Calculated properties

## O dangling bond (backed by one Si) with added F near the interface of SiO2 on Si(001) (model 2), 3.8 Å into the amorphous SiO2 from interface 2
HSE06 hybrid DFT results
remark: one site in one model; one charge is only metastable; a lower structure may be missing; the passivant doesn't stay bonded at the defect; the defect moves or rebonds away from this site; a nearby site is lower; a lower state of another sort isn't counted; its depth differs with its charge; this method missed its lab check
(0/-1) charge transition level above the Si VBM: -1.29 eV

## the reaction Mo(CH2CHCH2)Cp(CO)2* → Mo(cyclo[CCHCHCHCH])(CH2CHCH2)(CO)2* + H* on Mo(321) precovered with 10.8 H per nm², 1.67 nm² cell
rev-vdW-DF2 results
remark: this method missed its lab check on clean surfaces' barriers; the barrier may be too high, as the path starts above the reactants' lowest state; the barrier may be too low, as DFT didn't follow the whole path
ETS relative to the gas-phase reactant: -2.11 eV

## short-circuited VN(001)/wurtzite Al0.67Sc0.33N(0001)/VN(001) capacitor, 8 cation planes thick, ordered alloy with zigzag chains of the rarer cation, rock-salt VN strained to fit the film, abrupt single-domain model, at the interface that the polarization points toward
r²SCAN+rVV10 results
remark: not checked against measurements
height of the first electrode layer above the film's outermost cations: 2.33 Å
corrugation of the electrode plane nearest the film: 0.69 Å
Bader charge per unit area of the electrode half nearer the interface: -3.88 e/nm²
average net Bader charge of the outermost N in the film: -2.23 e
signed distance from the film's outermost cation plane to its outermost nitrogen atom (outward positive): -0.38 Å

## MgO [Fm-3m], Al on Mg's site next to a vacancy of Mg, charge +1, spin 1, about C2v symmetry, nucleus: O with 6 Mg at 2.08 to 2.14 Å, 2.95 Å from the atom with the most spin, mean of 4 alike
PBEsol on HSE06 geometries results
¹⁷O Fermi contact term: -0.52 MHz
¹⁷O anisotropic hfi parameter (A∥ − a)/2: -2.88 MHz
e²qQ/h for ¹⁷O: -0.66 MHz
∫(ρ↑ − ρ↓) dV over the atom's Voronoi cell: 0.036 electrons

## zinc-blende ZnS [F-43m], Na–Na complex (Na_Zn–Na_Zn), charge 0, atom: S with 1 S at 2.10 Å, 2 Zn at 2.40 Å and 1 Na at 2.61 Å, 2.1 Å from the defect
HSE06 ΔSCF on r²SCAN geometries results
remark: such values missed their lab check, which had only other elements
ΔBE(S 2p) vs. defect-free bulk: 1.15 eV

## aluminium nitride, Zr–Sc complex (Zr_Al–Sc_Al), charge -1, spin 1, about Cs symmetry
PBEsol on HSE06 geometries results
integrated spin density summed over all Al sites: 0.33 electrons
integrated spin density summed over all N sites: 0.45 electrons
integrated spin density summed over all Sc sites: 0.45 electrons
integrated spin density summed over all Zr sites: 0.77 electrons

## CHOH* dissociating to HCO* + H* on Al/Cu-terminated θ-CuAl2(101)
RPBE//rev-vdW-DF2 results
remark: not checked against measurements; the surface itself rearranges
ΔE_rxn (species adsorbed separately): -0.31 eV

## Re_6 cluster adsorbed on Cu(100), unreacted with the surface
DFT (PBEsol) results
remark: the same calculation in r2SCAN+rVV10 missed its lab check
flat-lying to heaped or upright conversion energy: 0.65 eV

## β-gallia [C2/m], O–Si complex (O_i–Si_Ga), charge -1, at a 4-fold site of Ga, C1 symmetry, local vibrational mode: the 3rd highest of 3
HSE06 at r²SCAN's lattice results
remark: its lab check passed, but had no case like this; the structure may be metastable in r2SCAN; may lie within the host's longitudinal optical band
harmonic frequency ω: 843 cm^-1

## amorphous InZnO_x (In/Zn = 1/1), O atom (neighbours Zn at 1.85 Å (which has 3 O), Zn at 2.01 Å (4 O), Zn at 2.07 Å (4 O), In at 2.09 Å (5 O); 3.67 Å from the defect) at an O vacancy (charge +2; the missing O was bonded to 1 In and 2 Zn; nearest metals Zn at 2.0 Å, In at 2.1 Å, Zn at 2.4 Å, Zn at 3.4 Å and Zn at 3.4 Å), 1 eV broadening, energy scale calibrated to ZnO's measured peak
r²SCAN with half a core hole results
remark: such values missed their lab check; a learned potential made the glass; includes a lasting rearrangement of the glass
oxygen K-edge photoabsorption onset (defined by σ reaching 0.25 Mb): 531.64 eV
absorption-weighted mean photon energy ⟨E⟩ at the O K edge from 528 to 548 eV: 538.88 eV
O K-edge XANES peak energy (peak 1 of 4): 533.8 eV
O K-edge absorption peak energy (2nd of 4 peaks): 536.8 eV
E_peak (O K-edge absorption, peak 3 of 4): 543.3 eV
E_peak (O K-edge XAS, peak 4 of 4): 545.4 eV

## rhodium monosilicide [Pnma], Zn substituting for Si
optB86b-vdW on r²SCAN geometries results
remark: not checked against measurements
dissolution energy of Zn with elemental bulk Zn and Si as reference states: 1.37 eV

## the first transition state in the aqueous cleavage of the Si-N bond of Si(NH2)2(OH)-NHSiH3 (a cluster model of silicon nitride) by water, 2 further explicit waters, in pure water, associative path; at this point: Si-O forms and 2 H transfers
B3LYP-D4/C-PCM results
distance between the central Si and the leaving N: 1.739 Å
imaginary frequency magnitude: 951 cm^-1
interatomic distance r(Si-O) for the developing bond: 1.998 Å
angle between the forming bond and the leaving-group bond: 87 °

## SiO2(101) (α-cristobalite, 4.9 single silanols/nm²), band of the O-H stretch of hydrogen-bonded OH bonded to Si (one mode per cell) at the reacting site before the step Zr-O-H* + Hf(NMe2)4 → Zr-O-Hf(NMe2)3* + HNMe2 (earlier: ZrCl4 binds at O-H and loses Cl as HCl, then H2O replaces the grafted group's Cl with OH, releasing HCl (three times)), 1.6 nm² cell
r²SCAN+rVV10 results
remark: such values missed their lab check in r2SCAN+rVV10
harmonic frequency ω: 3368 cm^-1
harmonic freq. (deuterated, H → D): 2461 cm^-1

## amorphous InZnO_x (In/Zn = 1/5), Zn atom (bonded to 5 O at 2.02 to 2.29 Å), defect-free, quenched sample 3
r²SCAN with semicore states results
remark: such values missed their lab check; a learned potential made the glass
⁶⁷Zn quadrupole coupling constant (C_Q): 11.2 MHz

## adsorbed Ni(CH3N(CH3)CH2C(CH3)O) fragment on the Al-terminated (10-11) facet of Ni2Al3
optB88-vdW//rev-vdW-DF2 results
remark: the same calculation in rev-vdW-DF2 missed its lab check
reaction energy of formation from solid nickel and the gases CH4, H2O, NH3 and H2: 2.21 eV

## vanadium mononitride [Fm-3m], (110) slab, 15.9 Å slab, relaxed in the 1×1 cell, cut between atomic planes 1.45 Å apart, with V and N outermost on both sides, for the V atom 1.33 Å below the outermost atom
r2SCAN meta-GGA results
remark: a lower magnetic state may have been missed; in r2SCAN the structure is unstable, or nearly so, even before it's strained; may depend on the slab's thickness; r2SCAN probably overstates the clean faces' magnetism
z − z_bulk (z along the outward surface normal): 0.25 Å
in-plane displacement from the bulk position: 0.03 Å
partial charge from Bader analysis: 1.70 e
nearest V–N separation: 1.967 Å
local magnetic moment: 0.81 μ_B